Computed values

formula  symmetry  system  method  remark  result
Au3Al2  Pnma  (100) surface, 17.9 Å film  hybrid DFT (HSE06)  -  WF 4.34 eV
MoS4W  Pc, monoclinic  two-dimensional structure, 2-layer  r²SCAN+D3(BJ)  -  hole eff. mass (directional harmonic avg.) 0.989 m_e
PtTe5  Cmmm, orthorhombic  -  DFT (r2SCAN)  -  volume per atom 31.5 A^3/atom
scheelite SrWO4  I41/a  Te substituting for W, 1 in 10  hybrid DFT (HSE06)  -  theoretical maximum bandgap in the neighbourhood of the Fermi energy 5.370 eV; theoretical HOMO-LUMO gap 5.370 eV
As4Cs8KNaRb2  Imm2, orthorhombic  -  DFT-PBEsol  -  volume per atom 42.5 A^3/atom
CaMgRb2Sb2  P-4m2, tetragonal  neutral Ca-site vacancy (VCa), 24-atom supercell  mTASK  -  cell spin magnetic moment 2 μB; maximum local spin moment 0.194 μB
Al3Ga2NiSc3  P31m, trigonal  Hg on the Ga site (HgGa), 1/6 substitution  r²SCAN+SOC  -  energy of substitution 0.57 eV
IrCuZn6  Pmm2  -  r²SCAN+SOC  -  average DOS within approximately ±0.4 eV of the Fermi level 0.284 states/eV per atom
Hf4Se8Te2Zr  -  neutral Zr-on-Hf antisite (ZrHf) (site 2 of 4) in a sheet, 30-atom supercell  sX-LDA  doubtful: the cell may not be fully relaxed  VBM depth below vacuum 5.42 eV
Co2Ag  P-3m1  (10-11) surface, 6.7 Å film  DFT-PBEsol  -  surface energy σ 1.67 J/m²
LiScTi2O6  Pmc21  -  hybrid DFT (HSE06)  -  theoretical E_gap 4.84 eV
Mn3NRh  P-4m2, tetragonal  -  PBEsol+DMFT  -  largest screened d-shell local moment in the paramagnetic phase 3.381 μB; maximum equal-time d-shell moment 3.587 μB
PdNi5  P-6m2  (11-20) surface, 6.3 Å film  hybrid DFT (HSE06)  -  average DOS within approximately ±0.2 eV of the Fermi level 0.182 states/eV per atom; spin polarization near E_F -2.63 %; maximum local spin moment 1.199 μB
Bi2Sr3  P-3m1, trigonal  Ge on the Bi site (GeBi), 1/12 substitution  hybrid DFT (HSE06)  doubtful  theoretical maximum bandgap in the neighbourhood of the Fermi energy 0.211 eV
NaRbS  P4/nmm, tetragonal  -  hybrid DFT (HSE06)  -  theoretical maximum bandgap in the neighbourhood of the Fermi energy 3.410 eV; theoretical HOMO-LUMO gap 3.410 eV
AlAsB3NP2  Pm, monoclinic  -  r²SCANh  -  volume per atom 12.1 A^3/atom